Calculated properties

r²SCAN+rVV10 run on NaSiB3 in R-3m, (0001) surface finished: surface energy = 1.40 J/m2
r²SCAN+rVV10 run on BaIn2Te4 in Cccm finished: volume = 37.8 Å³/atom
r2SCAN run on AsIrLa in I41md finished: volume = 22.2 Å³/atom
r²SCAN, from the optical spectrum run on Lu7SbSe7 in F-43m finished: plasma energy of the free electrons = 3.88 eV
linear response in r²SCAN run on Al3Mg2Ni in P63/mmc finished: electron-phonon coupling λ in r2SCAN = 0.29
r2SCAN run on Nb3W in Cmmm finished: bulk modulus = 200 GPa
r2SCAN run on Al3As4Ga in P-43m finished: lattice thermal conductivity along a at 300 K by the Boltzmann equation in r2SCAN = 48.58 W/(m K), lattice thermal conductivity along b at 300 K by the Boltzmann equation in r2SCAN = 48.58 W/(m K), lattice thermal conductivity along c at 300 K by the Boltzmann equation in r2SCAN = 48.58 W/(m K), free path beyond which half of the heat is carried at 300 K by the Boltzmann equation in r2SCAN = 297.7 nm, mean lattice thermal conductivity with one isotope of each element at 300 K by the Boltzmann equation in r2SCAN = 49.37 W/(m K), share of the heat-carrying phonons' scattering that is by four-phonon collisions at 300 K by the Boltzmann equation in r2SCAN = 11.2 %
HSE06 run on As12Cd6Sn5 in I-43m finished: calculated least direct gap = 0.87 eV
r2SCAN run on Ba4Mo6O19 in I23 finished: net magnetic moment = 0.00 μB/atom
r2SCAN run on GaO6ScTe in P42nm finished: formation energy = -2.16 eV/atom
a model fitted to full electron-phonon transport (PBEsol, on bands fitted to HSE06's, with spin-orbit coupling) run on OSrTeZn in P63mc, carriers: holes finished: best power factor with holes, as a mean over directions, by a model fitted to full matrix elements = 3.9 μW/(cm K²)
r2SCAN run on HgO3Ta in P-4n2 finished: density = 9.42 g/cm³, energy above competing phases = -45 meV/atom, cohesive energy = 5.70 eV/atom